DFT results

ZnSnSeTe [P63mc] was studied in r²SCAN-L, where its hole mass (harmonic mean over directions) equals 0.276 m_e.

Within PBEsol, the (001) surface of YAgS2 (yttrium silver sulfide) [C2/m] (12.2 Å thick film) is found to have an electron affinity of 4.46 eV.

Within HSE12s, BeCdSe2 [I-42d] is found to have a calculated widest gap near the Fermi level of 2.870 eV and a calculated gap between filled and empty levels of 2.870 eV.

Within LDA, neutral antisite Pd on the Au sublattice (PdAu) (next to 4 Al, 8 Au and 1 Pd) in Pd-Au-Al compound PdAu3Al [C2/m] (30-atom simulation cell, with respect to the elemental phases) (remark: doubtful: it includes the strain energy of another functional's geometry) is found to have a defect formation energy of -0.52 eV.

The (110) surface of Fe-Co-Ni compound Fe3Co2Ni [P4mm] (6.9 Å thick film) was studied in r²SCAN (remark: doubtful: it includes the strain energy of another functional's geometry), where its surface energy equals 2.34 J/m2.

Within r²SCAN, the (010) surface of Sr-Pd-Ag compound Sr2PdAg [P21/m] (6.9 Å thick film) is found to have a calculated band gap of 0.00 eV.

A neutral Pd monovacancy (VPd) (9-fold site) in Ca-Pd-Al compound CaPd4Al6 [P-6m2] (simulation box of 33 atoms) was studied in r²SCAN, where its mean outward shift of the defect site's first shell of neighbours equals -0.067 Å and its largest shift of a host atom equals 0.114 Å.

Within HSE06, a Sb-for-Hg substitution (SbHg) (site 2 of 2) in CdHg3Se4 (cadmium mercury selenide) [Pmn21] (with 16.7% antimony) is found to have a calculated widest gap near the Fermi level of 0.945 eV and a calculated gap between filled and empty levels of 0.000 eV.

Within HSE06, an Al-for-Sn substitution (AlSn) (site 3 of 5) in Sn7GeO8 [P4mm] (1 out of 14) is found to have a calculated widest gap near the Fermi level of 0.838 eV and a calculated gap between filled and empty levels of 0.000 eV.

Zn7S3Se4 [R3m] was studied in PBEsol, where its calculated widest gap near the Fermi level equals 1.318 eV and its calculated gap between filled and empty levels equals 1.318 eV.

Within optB88-vdW, a neutral Sn monovacancy (VSn) (7-fold site) in Rh-Sn compound Rh3Sn7 [Im-3m] (simulation box of 40 atoms) is found to have a density of states within about 0.4 eV of the Fermi level of 0.403 states/eV per atom.

Within PBEsol, neutral antisite Si on the C sublattice (SiC) in SnSi10C [Pm] (72-atom simulation cell, with respect to the elemental phases) is found to have a defect formation energy of -1.64 eV.

CoLa2Sr2Te2O12 [R-3] was studied in OFR2, where its calculated band gap equals 1.25 eV.

Within r²SCAN+D3(BJ)-ATM, Se substituting for Te (site 5 of 5) in Bi4STe5 [P1] (1 in 15) is found to have a substitution energy of -0.21 eV.

Within MS-PBEl, the Sc-Pd-Al-Ga compound Sc3Pd2Al3Ga [P-6] (remark: doubtful: it includes the strain energy of another functional's geometry) is found to have an energy of formation of -0.85 eV/atom.

Mg2NbAs3 [Cmc21] was studied in sX-LDA, where its calculated band gap equals 0.00 eV.

The (110) surface of Fe-Co-Al compound FeCoAl2 [Fm-3m] (10.0 Å thick film) was studied in MS1 (remark: doubtful: it includes the strain energy of another functional's geometry), where its surface energy equals 2.45 J/m2.

A neutral O monovacancy (VO) (site 3 of 8) in ScAlNb2O8 (scandium aluminum niobium oxide) [Cm] (simulation box of 36 atoms) was studied in r²SCAN, where its net spin moment of the cell equals 2 μB.

the Cr-Pt-Au compound Cr3PtAu4 [Cmmm] was studied in PET-OMat-S (machine-learned potential) (remark: not the ground state), where its volume equals 16.7 Å³/atom.

Within LDA, TiNb2N3 (titanium niobium nitride) [P-6m2] (remark: doubtful: it includes the strain energy of another functional's geometry) is found to have an energy of formation of -1.73 eV/atom.

Within HSE06, a Ga-for-Mg substitution (Ga(Mg)) in MgVO3 (magnesium vanadium oxide) [Cmcm] (1 out of 6) (remark: doubtful: it includes the strain energy of another functional's geometry) is found to have a substitution energy of 3.30 eV.

Within r²SCAN, the (11-20) surface of CsLuTe2 (cesium lutetium telluride) [P63/mmc] (4.4 Å thick film) is found to have an electron affinity of 2.40 eV.

A neutral P monovacancy (VP) (next to 2 Al and 2 Ga) in Al2GaP2As [Cm] (simulation box of 36 atoms) was studied in HSE06 (remark: doubtful), where its net spin moment of the cell equals 0.000 μB and its largest spin moment on one atom equals 0.000 μB.

A 2D slab of InBiSb2Te6 [Pm] (layer count 1) was studied in MGGAC (remark: doubtful), where its electron affinity equals 4.78 eV.